Compound & Space group & Theory & Remark & Net magnetic moment [μB per atom] \\
\hline
rock-salt manganese telluride & No. 225 & DFT-r2SCAN & - & 0.00 \\
orthorhombic PuGa$_{4}$ & No. 74 & DFT-r2SCAN & - & 0.00 \\
tetragonal Sr$_{5}$P$_{2}$O$_{2}$ & No. 123 & r2SCAN+rVV10 & - & 0.00 \\
orthorhombic LuTi$_{2}$N & No. 65 & DFT-r2SCAN & - & 0.00 \\
tetragonal Mn$_{4}$N$_{3}$ & No. 139 & DFT-r2SCAN & - & 0.11 \\
trigonal BaSr$_{2}$MgSi$_{2}$O$_{8}$ & No. 164 & DFT-r2SCAN & - & 0.00 \\
O3-NaTiO$_{2}$ & - & DFT-r2SCAN & the magnetic order is undecided & 0.25 \\
monoclinic Ba$_{2}$CuMn$_{2}$F$_{14}$ & No. 15 & r2SCAN+U & the magnetic order is undecided & 0.26 \\